Calculated properties

Formula  Case  Functional  N(E) within ~0.2 eV of E_F [states/eV per atom]  Average Fermi velocity [10⁵ m/s]
CaF2-type nickel disilicide  under an applied pressure of 8 GPa  r2SCAN  0.269  7.097